Calculated properties

CeNbO4I (space group C2/m) by r2SCAN → density of states at the Fermi energy 0.65 per eV per atom
monoclinic MnTiV4O12 (space group C2) by r²SCAN+U → fully spin-polarised energy range at the top of the valence band 1.92 eV, absolute difference between majority- and minority-spin CBM energies 0.44 eV
SrPdAl4 (space group Pmma) by r2SCAN → average volume per atom 20.1 Å³/atom
tetragonal HfZnGe (space group P4/nmm) by r2SCAN → unscreened intraband plasma energy 3.69 eV, minimum unscreened plasma energy over polarizations 3.18 eV, lowest plasmon energy ħω_pl 17.41 eV, solar-weighted absorptance of an optically thick sample 46 %, light transmittance τv of a 10 nm layer 21 %, width of the hyperbolic region 0.00 eV
monoclinic BiMn3(BO3)4 (space group C2) by r²SCAN+U → energy above the ground-state hull 24 meV/atom, ρ 4.93 g/cm³, energy of formation including the spin-orbit interaction -2.240 eV atom⁻¹
cubic Ba2YCrO6 (space group Fm-3m) by r²SCAN+U → main component Vzz of the EFG tensor at Ba -2.37 ×10²¹ V/m², η of the EFG at Ba 0.00, Ba NQCC (absolute value) 13.5 MHz, highest nuclear quadrupole resonance frequency of barium 6.75 MHz, main component Vzz of the EFG tensor at Y -0.59 ×10²¹ V/m², η of the EFG at Y 0.00
orthorhombic KCuZrS3 (space group Cmcm) by r2SCAN → electron effective mass along the a axis 0.32 m0, c-axis electron effective mass 7.3 m0, electron effective mass me* along the b direction 14 m0
cubic CuAsF6 (space group Fm-3m) by r2SCAN → minimum As–F interatomic distance 1.78 angstrom, minimum Cu–F interatomic distance 2.11 angstrom
orthorhombic LaIr2Ge4 (space group Pnma) by r2SCAN → density of states at the Fermi energy including spin-orbit interaction 0.26 per eV per atom
tetragonal Ta5Ge3 (space group I4/mcm) by r2SCAN → real dielectric function ε1(633 nm) 1.8, ε″(633 nm) 19
AcAlOsO6 (space group P312) by r2SCAN → mean atoms-in-molecules (AIM) charge on Al 2.59 e, mean atoms-in-molecules (AIM) charge on Ac 2.43 e, mean atoms-in-molecules (AIM) charge on Os 2.56 e, mean atoms-in-molecules (AIM) charge on O -1.26 e
monoclinic Cu2HfSe3 (space group C2/m) by r2SCAN → electron DOS effective mass 1.1 m0, effective density of states for electrons at T = 300 K 2.8e+19 cm⁻³, energy distance from the lowest conduction band to the next 0.49 eV, hole effective mass 0.96 m0, valence band DOS mass 2.1 m0, effective density of states for holes at T = 300 K 7.6e+19 cm⁻³
trigonal RbSrPuCl6 (space group P-31c) by r²SCAN+U → magnitude of the Pu spin magnetic moment with spin-orbit coupling 4.56 μ_B, total spin magnetic moment with spin-orbit coupling 4.86 μB per formula unit
Mg3PdPt2 (space group P4/mmm) by r2SCAN → average volume per atom 15.5 Å³/atom
CaCuGa (space group Pnma) by r2SCAN → real dielectric function ε1(633 nm) -3.8, ε″(633 nm) 16
tetragonal Y2PdZn7 (space group P-4m2) by r2SCAN → average volume per atom 17.7 Å³/atom